Simulation summary

At the r2SCAN on HSE06 geometries level, interstitial C in zinc-blende GaAs in F-43m (charge +1, spin 1/2, about C2v symmetry, nucleus: As with 1 C at 1.92 Å and 3 Ga at 2.46 to 2.61 Å, 1.92 Å from the atom with the most spin, mean of 2 alike) (remark: the isotropic part lacks core polarization; in a test radical the isotropic part was over 25% off the all-electron value) shows an isotropic ⁷⁵As hyperfine coupling a of -15.4 MHz and an axial ⁷⁵As hyperfine coupling b (A∥ = a + 2b) of -8.46 MHz.
According to PBEsol on HSE06 geometries, a V_C-As_C pair in cubic diamond (C) (charge 0, spin 1/2, about C2h symmetry, nucleus: As with 6 C at 1.99 to 2.02 Å, part of the defect, 2.01 Å from the atom with the most spin) (remark: the isotropic part lacks core polarization; in a test radical the isotropic part was over 25% off the all-electron value) has an isotropic ⁷⁵As hyperfine coupling a of -87.1 MHz and an axial ⁷⁵As hyperfine coupling b (A∥ = a + 2b) of 2.50 MHz.
At the HSE06 level, As_N in AlN (charge +3, spin 1/2, about C1 symmetry, nucleus: As with 1 N at 1.97 Å and 4 Al at 2.28 to 2.53 Å, part of the defect and with the most spin) (remark: the isotropic part lacks core polarization; in a test radical the isotropic part was over 25% off the all-electron value) shows an isotropic ⁷⁵As hyperfine coupling a of -60.7 MHz and an axial ⁷⁵As hyperfine coupling b (A∥ = a + 2b) of 213 MHz.
According to PBEsol on HSE06 geometries, a Zn_Si-As_Si pair in Si (charge +1, spin 1, about C3v symmetry, nucleus: As with 3 Si at 2.39 Å and 1 Zn at 2.44 Å, part of the defect, 2.44 Å from the atom with the most spin) (remark: the ground state is unsure; probably depends on the cell's size; rough, as it's sensitive to the k-mesh; the isotropic part lacks core polarization; in a test radical the isotropic part was over 25% off the all-electron value) has an isotropic ⁷⁵As hyperfine coupling a of -10.5 MHz and an axial ⁷⁵As hyperfine coupling b (A∥ = a + 2b) of -1.49 MHz.
At the r2SCAN on HSE06 geometries level, a F_O-As_Si pair in α-quartz SiO₂ (charge +1, spin 1/2, about C1 symmetry, nucleus: As with 3 O at 1.69 to 1.72 Å, part of the defect and with the most spin) (remark: this charge is never the stable one; the isotropic part lacks core polarization; in a test radical the isotropic part was over 25% off the all-electron value) shows an isotropic ⁷⁵As hyperfine coupling a of 3265 MHz and an axial ⁷⁵As hyperfine coupling b (A∥ = a + 2b) of 124 MHz.
According to DD-PBE0 on HSE06 geometries, a Hᵢ-As_Si pair in 4H-SiC (4H polytype, charge +1, spin 1/2, on the quasi-cubic site of Si, about Cs symmetry, nucleus: As with 3 C at 1.92 Å, part of the defect and with the most spin) (remark: this charge is never the stable one; the isotropic part lacks core polarization) has an isotropic ⁷⁵As hyperfine coupling a of 1540 MHz and an axial ⁷⁵As hyperfine coupling b (A∥ = a + 2b) of 152 MHz.